Within optB88-vdW//rev-vdW-DF2, CHC* dissociation into CH* and C* on W(110) (remark: not checked against measurements) is found to have a reaction energy (each species adsorbed separately) of -0.07 eV. breakdown of CCCHCC already adsorbed on Al/Ni-terminated NiAl(110) into CHCC* and C2* was studied in optB88-vdW//rev-vdW-DF2 (remark: not checked against measurements), where its reaction energy (each species adsorbed separately) equals 0.31 eV. the reaction Ta(N(CH3)2)(NH2)* → Ta(N(CH3)2)(NH)* + H* on N-terminated ε-TaN(10-11) was studied in optB88-vdW//rev-vdW-DF2 (remark: this method puts whole depositions too far uphill), where its reaction energy (each species adsorbed separately) equals -0.99 eV. the reaction CH2CHCH* + O* → CH2CHC* + OH* on the Ir(111) surface was studied in optB88-vdW//rev-vdW-DF2 (remark: not checked against measurements), where its reaction energy (each species adsorbed separately) equals 0.09 eV. Within rev-vdW-DF2, SiClI2* dissociation to SiI2* + Cl* over the Ru/Si-terminated CsCl-type RuSi(110) slab (remark: not checked against measurements) is found to have a reaction energy (each species adsorbed separately) of 0.85 eV. the reaction SiCl(CH3)2* → SiClCH3* + CH3* on Ru(0001) was studied in rev-vdW-DF2 (remark: not checked against measurements), where its reaction energy (each species adsorbed separately) equals -0.49 eV. Within optB88-vdW//rev-vdW-DF2, the reaction HCO* → CH* + O* on Al-terminated θ-CuAl2(001) (remark: not checked against measurements) is found to have a reaction energy (each species adsorbed separately) of -2.05 eV. the conversion of adsorbed RhF6 and adsorbed AlH2 into adsorbed RhF5 and adsorbed AlH2F on Al/Rh-terminated RhAl(110) was studied in optB88-vdW//rev-vdW-DF2 (remark: this method puts whole depositions too far uphill), where its reaction energy (each species adsorbed separately) equals -4.54 eV. Within rev-vdW-DF2//r2SCAN+rVV10, the reaction SnCl4(g) → SnCl3* + Cl* (dissociative adsorption) at two neighbouring top atoms (bare Si and bare Si) on otherwise H-covered Si(111) (1.15 nm² cell) (remark: not checked against measurements) is found to have a reaction energy (from the separated reactants to the product) of -3.39 eV. CH2CC* → CH2C* + C* on the Mo/N-terminated β-Mo2N(001) surface was studied in RPBE//rev-vdW-DF2 (remark: not checked against measurements; the program warned about an electronic state), where its reaction energy (each species adsorbed separately) equals -0.61 eV. Within optB88-vdW//r2SCAN+rVV10, the reaction O-H* + MoCl5 → O-MoCl4* + HCl at a full inhibitor layer of butanoic acid (bound by nPrCOOH + OH* → C4H7O2* + H2O; 3.4 per nm²), less one molecule per cell, on amorphous SiO2 surface with an OH density of 4.1 nm⁻² (1.45 nm² cell) (remark: not checked against measurements; one patch of a glass that a learned potential made; the separated products may be too high; the slab has a lower form) is found to have a reaction energy (from the separated reactants to the separated products) of -0.78 eV. the reaction Ni(dmap)* → Ni* + dmap* on Ni-terminated δ-Ni2Si(100) (axes b < a < c) (dmap: 1-dimethylamino-2-propoxide) was studied in rev-vdW-DF2 (remark: this method puts whole depositions too far uphill), where its reaction energy (each species adsorbed separately) equals -0.10 eV. Within optB88-vdW//r2SCAN+rVV10, the reaction [C4H7O]* + Hf(NMe2)4 → NMe2* + [C4H7O]Hf(NMe2)3* (Hf(NMe2)4 = tetrakis(dimethylamido)hafnium) at a full inhibitor layer of butanal (bound by butanal → C4H7O* + ½ H2; 5.6 per nm²), less one molecule per cell, on clean TiN(100) surface (1.78 nm² cell) (remark: not checked against measurements) is found to have a reaction energy (from the separated reactants to the adsorbed products) of 0.52 eV. The reaction O-H* + Ru(tmm)(CO)3 → O-Ru(CO)3(tmm·H)* (Ru(tmm)(CO)3 = tricarbonyl(trimethylenemethane)ruthenium) on disordered RuO2 on Ru(0001) with an OH density of 3.8 nm⁻² (ruthenium native-oxide model) (1.57 nm² cell) was studied in r2SCAN+rVV10 (remark: not checked against measurements; one patch of a glass that a learned potential made), where its reaction energy (from the separated reactants to the adsorbed products) equals -1.36 eV. Within r2SCAN+rVV10//rev-vdW-DF2, the reaction Al(N(CH3)2)2(Me-amd)* → Al(N(CH3)2)(Me-amd)* + N(CH3)2* on Al-terminated RuAl(100) (Me-amd: N,N'-dimethylacetamidinate) (remark: this method puts whole depositions too far uphill) is found to have a reaction energy (each species adsorbed separately) of 0.67 eV. Within rev-vdW-DF2, the reaction SiH3SiHSiH3* → SiH3SiH* + SiH3* on Si-terminated CoSi2(111) (remark: not checked against measurements; a bond is so stretched that an adsorbate may be little more than its pieces) is found to have a reaction energy (each species adsorbed separately) of -0.28 eV. Within rev-vdW-DF2, dissociation of adsorbed H2O into OH* and H* on Si-terminated t-WSi2(112) (tetragonal) (remark: not checked against measurements) is found to have a reaction energy (each species adsorbed separately) of -1.52 eV. The reaction [I]* + HfCl4 → Cl* + [I]HfCl3 at a full inhibitor layer of iodoethane (bound by EtI → C2H5* + I*; 1.7 per nm²) on amorphous HfO2 surface with an OH density of 6.7 nm⁻² (1.19 nm² cell) was studied in ωB97M-V//r2SCAN+rVV10 (remark: not checked against measurements; one patch of a glass that a learned potential made), where its reaction energy (from the separated reactants to the separated products) equals 1.39 eV. Within optB88-vdW//rev-vdW-DF2, the reaction Al(acac)(CH3)* → Al(CH3)* + acac* on Mo(321) (acac: acetylacetonate) (remark: this method puts whole depositions too far uphill) is found to have a reaction energy (each species adsorbed separately) of -0.08 eV. the reaction Ni(tmeda)Cl2* → Ni(tmeda)Cl* + Cl* on Ni/Si-terminated NiSi(111) (tmeda: tetramethylethylenediamine) was studied in rev-vdW-DF2 (remark: this method puts whole depositions too far uphill), where its reaction energy (each species adsorbed separately) equals -2.12 eV. Within r2SCAN+rVV10//rev-vdW-DF2, the step in which surface-bound Al(N(CH3)2)2 and TiBr4 react to leave Al(N(CH3)2)2Br and TiBr3 bound to the aluminum-terminated (110) face of gamma-TiAl (remark: this method puts whole depositions too far uphill; the energy of spin polarization is rev-vdW-DF2's; the slab's lower magnetic state isn't used) is found to have a reaction energy (each species adsorbed separately) of 0.03 eV. dissociation of adsorbed CH3O into CH3* and O* on Al-terminated Al3Ti(110) was studied in optB88-vdW//rev-vdW-DF2 (remark: not checked against measurements), where its reaction energy (each species adsorbed separately) equals -1.17 eV. Within r2SCAN+rVV10//rev-vdW-DF2, SiF_ads + H_ads -> HF_ads + Si_ads on CoSi(100) (mixed Co/Si-terminated) (remark: not checked against measurements; the slab's lower magnetic state isn't used) is found to have a reaction energy (each species adsorbed separately) of 1.31 eV. Within r2SCAN+rVV10//rev-vdW-DF2, the reaction Mo(N(CH3)2)* → Mo(CH3NCH2)* + H* on Si-terminated hexagonal MoSi2(10-11) (remark: this method puts whole depositions too far uphill) is found to have a reaction energy (each species adsorbed separately) of 0.03 eV.